Calculations on triclinic KNa<sub>2</sub>Tl<sub>5</sub>Co<sub>4</sub>W<sub>4</sub>O<sub>20</sub> [P1] with r2SCAN+U yield an average volume per atom of 17 A^3/atom.

With r2SCAN meta-GGA, we obtain for tetragonal Ni<sub>6</sub>Ir [I4/mmm] an average volume per atom of 11 A^3/atom.